DFT results

GGA-PBE run on beta-tin-type indium(III) antimonide(100) in I4̄m2, #119, slab thickness = 11.6 Å finished: surface energy = 0.3 J/m²
r²SCAN run on hexagonal dirubidium carbonate(101̄1) in P6₃/mcm, #193, slab thickness = 6.1 Å finished: surface energy = 0.3 J/m²
MEAM (force field) run on cubic CuNi(110) in Pm3̄m, #221, slab thickness = 10.0 Å finished: surface energy = 1.2 J/m²
PBE+D3(BJ) run on monoclinic bismuth antimonide(001) in P2/m, #10, slab thickness = 19.2 Å (remark: doubtful: it includes the strain energy of another functional's geometry) finished: surface energy = 0.5 J/m²
rSCAN run on CsCl-type AgLi(110), slab thickness = 9.0 Å (remark: doubtful: it includes the strain energy of another functional's geometry) finished: surface energy = 0.6 J/m²
GGA-PBE run on γ-zirconium monohydride(101), slab thickness = 8.2 Å finished: surface energy = 1.5 J/m²
MACE-MPA-0 (machine-learned potential) run on orthorhombic ordered Ta₀.₅Nb₀.₅Sb(100) in Imm2, #44, slab thickness = 7.3 Å finished: surface energy = 1.4 J/m²
PW91 run on orthorhombic GaIn₂Sb₃(010) in Imm2, #44, slab thickness = 13.8 Å finished: surface energy = 0.4 J/m²
MACE-MPA-0 (machine-learned potential) run on W2Mo in I4/mmm, (001) surface, 18.9 Å film finished: surface energy = 4.0 J/m²
PBE+D3 run on orthorhombic K₃Cl₂Br(001) in Immm, #71, slab thickness = 6.9 Å (remark: doubtful: it includes the strain energy of another functional's geometry) finished: surface energy = 0.4 J/m²
r²SCAN run on sinoite (disilicon dinitride oxide), (010) surface plane, slab thickness = 5.5 Å finished: surface energy = 2.3 J/m²
RPBE run on trigonal Cd₂Mg₂Se₃Te(112̄0) in P3m1, #156, slab thickness = 11.0 Å (remark: doubtful: it includes the strain energy of another functional's geometry) finished: surface energy = 0.2 J/m²
GGA-PBEsol run on HfZr in P-6m2, (11-20) surface, 6.3 Å film finished: surface energy = 1.9 J/m²
GGA-PBE run on MgBe3O4 in Cm, (010) surface, 5.7 Å film finished: surface energy = 0.8 J/m²
GGA-PBEsol run on trigonal Ti₃CN₂(101̄0) in P3̄m1, #164, slab thickness = 10.4 Å finished: surface energy = 3.4 J/m²
RPBE run on monoclinic Al₄Ni₃(001) in C2/m, #12, slab thickness = 13.5 Å (remark: doubtful: it includes the strain energy of another functional's geometry) finished: surface energy = 1.4 J/m²
r2SCAN+rVV10 run on TaGeC2 in P63mc, (10-10) surface, 8.4 Å film (remark: doubtful: it includes the strain energy of another functional's geometry) finished: surface energy = 1.8 J/m²
MACE-MPA-0 (machine-learned potential) run on rhombohedral CdPbTe₂(101̄0) in R3̄m, #166, slab thickness = 3.9 Å finished: surface energy = 0.2 J/m²
GGA-PBEsol run on Sc4InN5 in Immm, (010) surface, 9.0 Å film finished: surface energy = 1.2 J/m²
GGA-PBEsol run on tetragonal cadmium indium selenide(101) in I4̄2m, #121, slab thickness = 5.2 Å finished: surface energy = 0.4 J/m²
GGA-PBEsol run on BaNCSCl in P21/m, (010) surface, 11.4 Å film finished: surface energy = 0.3 J/m²
PET-OMAD-S (machine-learned potential) run on monoclinic PdPtSe₄(001) in P2₁/c, #14, slab thickness = 11.8 Å finished: surface energy = 0.6 J/m²
PET-OMat-S (machine-learned potential) run on VFe2Al in Fm-3m, (110) surface, 4.0 Å film finished: surface energy = 2.6 J/m²
PET-OMat-S (machine-learned potential) run on PtInGa in F-43m, (110) surface, 6.5 Å film finished: surface energy = 0.7 J/m²
PBEsol+D3 run on trigonal magnesium silicon nitride(112̄0) in P3m1, #156, slab thickness = 9.3 Å (remark: doubtful: it includes the strain energy of another functional's geometry) finished: surface energy = 1.2 J/m²
CHGNet 0.3.0 (machine-learned potential) run on orthorhombic NbPS(001) in Immm, #71, slab thickness = 18.0 Å finished: surface energy = 1.0 J/m²
GGA-PBEsol run on tetragonal BaO2 in I4/mmm, (001) surface, 10.3 Å film finished: surface energy = 0.3 J/m²
MS2 run on rhombohedral perovskite AlBiO₃(112̄0), slab thickness = 10.8 Å (remark: doubtful: it includes the strain energy of another functional's geometry) finished: surface energy = 1.4 J/m²
GGA-PBE run on rhombohedral AlZnScO₄(112̄0) in R3m, #160, slab thickness = 4.8 Å (remark: doubtful: it includes the strain energy of another functional's geometry) finished: surface energy = 1.4 J/m²
GGA-PBE run on rock-salt nickel monohydride(001), slab thickness = 11.2 Å finished: surface energy = 1.2 J/m²
GGA-PBEsol run on InAl2P2As in Imm2, (100) surface, 6.0 Å film finished: surface energy = 0.9 J/m²
GGA-PBE run on rhombohedral VTiC₂(112̄0) in R3̄m, #166, slab thickness = 9.0 Å finished: surface energy = 3.3 J/m²